Simulation summary

DFT (r2SCAN) predicts that a complex of O-site F and Y-site Si in cubic Y2O3 (defect charge 0, Y site with CN = 6, host d(Y–O) = 2.25–2.33 Å) (remark: such values missed their lab check, which had only other elements) has an initial-state Y 3d core-level binding energy shift relative to the pristine crystal for an atom 3.3 Å from the defect center of -0.01 eV, an initial-state Y 3d core-level binding energy shift relative to the pristine crystal for an atom 3.4 Å from the defect center of 0.05 eV, an initial-state Y 3d core-level binding-energy shift relative to the perfect crystal, averaged over 2 atoms 3.7 Å from the defect center of 0.23 eV, an initial-state Y 3d core-level binding energy shift relative to the pristine crystal for an atom 3.9 Å from the defect center of 0.28 eV, an initial-state Y 3d core-level binding energy shift relative to the pristine crystal for an atom 4.2 Å from the defect center of 0.07 eV and an initial-state Y 3d core-level binding energy shift relative to the pristine crystal for an atom 4.3 Å from the defect center of -0.02 eV.